DFT results

Task: estimate the rev-vdW-DF2 result for AlBrCl(ads) → AlBr(ads) + Cl(ads) on Al$_3$Sc(111) with mixed Al/Sc termination.
Answer: breaking Al-Cl bond distance at the TS 3.09 angstrom, rigid-slab imaginary frequency at the first-order saddle point, given as a positive number 69 cm-1, q$_{ads}$(TS), net Bader charge -0.76 e and zero-point energy correction to the forward activation energy -0.01 eV

Task: estimate the rev-vdW-DF2 result for the transfer of one chlorine atom from adsorbed Al(acac)Cl$_2$ to the Al/Ir-terminated IrAl(110) surface to form adsorbed Al(acac)Cl (acac: acetylacetonate).
Answer: breaking Al-Cl bond distance at the TS 2.48 angstrom, rigid-slab imaginary frequency at the first-order saddle point, given as a positive number 46 cm-1, q$_{ads}$(TS), net Bader charge -1.11 e and zero-point energy correction to the forward activation energy -0.02 eV

Q: What does rev-vdW-DF2 give for Al(CH$_3$CH(CH$_2$)CH$_3$)2Cl* → Al(CH$_3$CH(CH$_2$)CH$_3$)2* + Cl* on the Al/Ni-terminated NiAl(110) surface (remark: the saddle has no imaginary mode on a rigid slab)?
A: The breaking Al-Cl bond distance at the TS is 3.43 angstrom, the q$_{ads}$(TS), net Bader charge is -0.22 e and the zero-point energy correction to the forward activation energy is -0.01 eV.

Q: What does rev-vdW-DF2 give for the reaction AlCpCl2* → AlCpCl* + Cl* on Al-terminated θ-CuAl2(001) (remark: the saddle has no imaginary mode on a rigid slab)?
A: The breaking Al-Cl bond distance at the TS is 3.23 angstrom, the q$_{ads}$(TS), net Bader charge is -1.78 e and the zero-point energy correction to the forward activation energy is -0.04 eV.